Task: estimate the DFT (r2SCAN) result for RbAlSn (P4/nmm).
Answer: net magnetic moment 0.00 μB per atom

Q: What does r²SCAN+rVV10 give for wurtzite GeSi (P63mc)?
A: The net magnetic moment is 0.00 μB per atom.

Task: estimate the DFT (r2SCAN) result for monoclinic CY (C2/m, No. 12).
Answer: net magnetic moment 0.00 μB per atom

Task: estimate the r²SCAN+rVV10 result for Mg3Pt2 (P6/mmm).
Answer: net magnetic moment 0.00 μB per atom

Task: estimate the DFT (r2SCAN) result for trigonal Ni2S3Tl (P-3m1, No. 164).
Answer: net magnetic moment 0.00 μB per atom

Q: What does r²SCAN+rVV10 give for rhombohedral O6Y2 (R-3c, No. 167)?
A: The net magnetic moment is 0.00 μB per atom.

Task: estimate the DFT-PBE result for NaPd2Zn3 (P6/mmm).
Answer: net magnetic moment 0.00 μB per atom

Task: estimate the DFT (r2SCAN) result for orthorhombic CdFHO (Pmn2_1, No. 31).
Answer: net magnetic moment 0.00 μB per atom

Q: What does r²SCAN+rVV10 give for Na8Ni3Ga4 (P4/nmm)?
A: The net magnetic moment is 0.00 μB per atom.

Q: What does DFT (r2SCAN) give for monoclinic BaF4O2W (Cm, No. 8)?
A: The net magnetic moment is 0.00 μB per atom.

Task: estimate the DFT (r2SCAN) result for Ba2AuCdPb6 (Amm2).
Answer: net magnetic moment 0.00 μB per atom

Q: What does r²SCAN+rVV10 give for orthorhombic Cs3O4Rb (Pmm2, No. 25)?
A: The net magnetic moment is 0.00 μB per atom.